{"formula": "Fe7Pt", "sg": "P4/mmm, tetragonal", "xc": "r2SCAN meta-GGA", "reflectivity R(λ = 589 nm) [%]": 56.12, "index of refraction at 589 nm": 2.764, "imaginary refractive index (589 nm)": 3.321, "index of refraction at 193 nm": 1.252, "imaginary refractive index (193 nm)": 1.700}
{"formula": "LaZn2GeC", "sg": "Cmcm, orthorhombic", "case": "under biaxial strain of +0.8% in the (001) plane", "xc": "r2SCAN meta-GGA", "reflectivity R(λ = 589 nm) [%]": 44.14, "index of refraction at 589 nm": 3.116, "imaginary refractive index (589 nm)": 2.318, "index of refraction at 193 nm": 1.250, "imaginary refractive index (193 nm)": 2.048}
{"formula": "LaIrSbO6", "sg": "P312", "case": "-3% biaxial strain in the (0001) plane", "xc": "DFT (PBEsol)", "reflectivity R(λ = 589 nm) [%]": 18.21, "index of refraction at 589 nm": 2.484, "imaginary refractive index (589 nm)": 0.099, "index of refraction at 193 nm": 2.442, "imaginary refractive index (193 nm)": 1.455}
{"formula": "Ni8AgAu3", "sg": "P-6m2", "xc": "r2SCAN meta-GGA", "reflectivity R(λ = 589 nm) [%]": 64.91, "index of refraction at 589 nm": 2.221, "imaginary refractive index (589 nm)": 3.865, "index of refraction at 193 nm": 1.325, "imaginary refractive index (193 nm)": 1.526}